Calculated properties

Q: What does r2SCAN give for Zn3N2 (space group R-3c)?
A: The atomic volume is 11.3 Å³/atom.